When CeNpS3 (space group Pnma) is calculated with r2SCAN, the mean Bader charge (Ce) is 1.87 e, the mean Bader charge (Np) is 1.89 e and the mean Bader charge (S) is -1.25 e.

When SrPd2Al9 (space group I41/amd) is calculated with r2SCAN, the energy of formation is -0.43 eV per atom.